DFT results

Within r2SCAN, Ag4GeO5 (space group I4) is found to have an electrons per atom (filled shells, Ag 4d) of 9.7, a band centre from the valence band top (filled shells, Ag 4d) of -2.67 eV, an electrons per atom (filled shells, Ge 4s) of 0.6, a band centre from the valence band top (filled shells, Ge 4s) of -7.86 eV, an electrons per atom (filled shells, Ge 4p) of 0.9 and a band centre from the valence band top (filled shells, Ge 4p) of -4.94 eV. Within r2SCAN, NaYP2S6 (space group P-1) is found to have a hole mass (at 42° from the normal to the ab plane) of 1.1 m_e, a hole mass (at 46° from a) of 2.6 m_e and a hole mass (at 35° from the normal to the ac plane) of 9.4 m_e. Within r2SCAN, Ag6ZnSn (space group Amm2) is found to have a field gradient Vzz (Zn) of -1.05 ×10²¹ V/m², a field gradient's asymmetry (Zn) of 0.04, a quadrupole coupling size (Zn) of 3.10 MHz and a highest NQR line (Zn) of 0.931 MHz. Within r2SCAN, Hf2NbNi (space group P4/mmm) is found to have a plasma frequency of 4.69 eV, a rms Fermi velocity of 4.09 ×10⁵ m/s, a resistivity times mean free path of 9.70 ×10⁻¹⁶ Ω m², a lowest plasma frequency of 3.23 eV, a highest plasma frequency of 5.27 eV and a resistivity times mean free path along best axis of 7.78 ×10⁻¹⁶ Ω m². Within r2SCAN, Sr2Pt4SnGe3 (space group P-4m2) is found to have an absorption of a small sphere in water (400 to 700 nm) of 30 μm²/μm³ and an absorption of a small sphere in water (700 to 1350 nm) of 5.0 μm²/μm³. Rh2PdSn2 (space group P4/mbm) was studied in r2SCAN, where its electrons per atom (filled shells, Sn 5p) equals 2.5 and its band centre from the Fermi level (filled shells, Sn 5p) equals -3.99 eV. BaYCrO4 (space group Pnma) was studied in r2SCAN+U, where its energy of formation equals -3.16 eV per atom. C20H16Br2CuN8S2 (space group P-1) was studied in r2SCAN+rVV10, where its mean Bader basin volume (Cu) equals 15.4 Å³, its mean Bader basin volume (C) equals 9.6 Å³, its mean Bader basin volume (N) equals 12.5 Å³, its mean Bader basin volume (H) equals 6.3 Å³, its mean Bader basin volume (S) equals 24.5 Å³ and its mean Bader basin volume (Br) equals 38.8 Å³.